amorphous InGaZnO4 of low density (5.24 g/cm³), O atom (neighbours Ga at 1.83 Å (which has 4 O), Zn at 1.90 Å (3 O), In at 2.08 Å (6 O); 2.93 Å from the defect) at an O vacancy (charge 0; the missing O was bonded to 2 Ga and 2 Zn; nearest metals Ga at 1.5 Å, Ga at 1.6 Å, Zn at 2.5 Å, Zn at 3.3 Å and Zn at 3.6 Å) by LAK with a full core hole on r2SCAN geometries (remark: such values missed their lab check; a learned potential made the glass) -> O K-edge XAS onset shift vs. the same atom in the defect-free structure -0.41 eV, E_centroid(with defect) − E_centroid(without defect) for the same atom's O K-edge absorption -0.02 eV